DFT results

- W (space group Im-3m), step along [-111] on the (211) surface, unreconstructed, one layer high, from the vicinal (312) surface with terraces 6.7 Å wide: r²SCAN+rVV10 on rescaled PBEsol geometries (remark: this method missed its lab check) step formation energy per period 184 meV, step formation energy per length 67.0 meV/Å